Computed values

1. ordered W0.5Mo0.5S1.25Te0.75 (#8): PET-OMat-S+D3(BJ) (machine-learned potential) softest optical mode frequency at q = 0 (negative if unstable) 65.73 cm⁻¹
2. rock-salt zirconium mononitride: PBEsol+D3(BJ)-ATM D(E) averaged from about 0.4 eV below to about 0.4 eV above EF 0.306 states/eV per atom
3. VTaC2 (#166), Pb-on-Ta substitution (Pb_Ta), 1 in every 7 substituted: MACE-MPA-0 (machine-learned potential) energy of substitution 6.95 eV
4. (100) Cu2NiCo surface (#119), 3.5-Å-thick slab: EAM (force field) surface energy per unit area 1.77 J m-2
5. Ga3As2Sb (Imm2): PBE+rVV10L (remark: doubtful: the gap is so narrow that the bands may be crossed or inverted) computed VBM–CBM gap 0.05 eV
6. GaIn2AlSc2N6 (#5): SevenNet-l3i5 (machine-learned potential) polycrystalline shear modulus in the Voigt-Reuss-Hill approximation 80.17 GPa, E_Hill 205.8 GPa, maximum zone-centre vibrational frequency of the computational cell 605.7 cm⁻¹, alloy formation enthalpy from the C2/m parent compounds Sc2AlIn3N6 and Sc2AlGa3N6 9.160 meV atom⁻¹, Voigt-Reuss-Hill Poisson ratio ν_VRH 0.284, vL (polycrystal) 6.611 km/s
7. PbGeSi (#8): r2SCAN meta-GGA volume per atom 27.1 Å^3/atom
8. Ga3Cs (#119): DFT (PBEsol) (remark: doubtful: it includes the strain energy of another functional's geometry) enthalpy of formation -0.24 eV/atom
9. MgCd2SSe2 (Imm2), As substituting for S, under -1.2% of biaxial strain in the (001) plane (on the ordered crystal's own axes), 1 in 5: HSE06 hybrid DFT (remark: doubtful) total magnetization of the cell 1 μ_B
10. (11-20) In2CTe surface (#160), 3.9-Å-thick slab: DFT (PBE) electron affinity (EA) 3.67 eV
11. matlockite-type BaFCl (#129): PET-MAD-S 1.6 (machine-learned potential) incompressibility 45 GPa; vs experimental value: bulk modulus = 62 GPa
12. (11-20) SnPbSSe surface (#160), 4.2-Å-thick slab: PBE0@PBE computed VBM–CBM gap 2.57 eV
13. Al2NiCo (#139): PET-OMat-S (machine-learned potential) elastic modulus C44 126.6 GPa
14. ordered MgS0.875Se0.125 (#156): HSE06 hybrid DFT computed largest energy gap near the Fermi level 3.614 eV, computed ε(lowest unoccupied) − ε(highest occupied) 3.614 eV
15. (001) ordered Rb0.5Li0.5F surface (#15), 7.7-Å-thick slab: DFT (PBEsol) electron affinity (EA) 0.85 eV
16. In4Al3GaO12 (R3): MACE-MPA-0 (machine-learned potential) (remark: doubtful: the cell and its end members may not have kept one structure) alloy formation enthalpy from the R32 parent compounds InAlO3 and InGaO3 0.546 meV atom⁻¹